- K2GeF6 in P-3m1, (0001) surface, ending in K over 3 F, from the bulk band edges: HSE06 conduction band minimum below the vacuum level 0.78 eV
- Cu$_{3}$NbSeS$_{3}$ in R3m, (11$\bar{2}$0) slab, outermost layer half a plane of Cu$_{2}$S$_{2}$, subsurface CuNbSeS, from the bulk band edges: HSE06 conduction band minimum below the vacuum level 2.94 eV
- AsTeS$_{3}$ in P2$_{1}$/c, (011) slab, outermost layer S, subsurface Te, from the bulk band edges: HSE06 conduction band minimum below the vacuum level 4.87 eV
- Cu2MgO4 in I41/a, (211) surface, ending in O over O and MgO, from the bulk band edges: r²SCAN conduction band minimum below the vacuum level 6.02 eV
- CaTi2O4-type MgCr$_{2}$O$_{4}$, (131) slab, outermost layer half a plane of O, subsurface half a plane of MgO, half a plane of Cr$_{2}$O, half a plane of MgO, half a plane of O and O, from the bulk band edges: r²SCAN+U conduction band minimum below the vacuum level 1.84 eV
- BaAgSeF in P4/nmm, (100) slab, outermost layer BaAgSeF, subsurface BaAgSeF, from the bulk band edges: r²SCAN conduction band minimum below the vacuum level 2.41 eV
- CsP$_{7}$ in Pbcm, (110) slab, outermost layer 2 Cs, subsurface P, from the bulk band edges: r²SCAN+rVV10 conduction band minimum below the vacuum level 1.97 eV
- AgAsSeO6 in P312, (10-10) surface, ending in Se over 2 O, from the bulk band edges: r²SCAN conduction band minimum below the vacuum level 5.66 eV